Computed values

Compound  Symmetry  Functional  Result
ZrMo2O8  C2/c  r2SCAN  hole mass 7° off the a-axis 2.5 m_e; hole mass along the b-axis 4.5 m_e; hole effective mass at 7° from the c* axis 4.6 m_e
HgCrTeO₆  C2/c, monoclinic  r2SCAN  hole effective mass at 6° from the normal to the bc plane 7.8 m_e; hole effective mass at 6° from the c axis 14 m_e; hole mass along the b-axis 41 m_e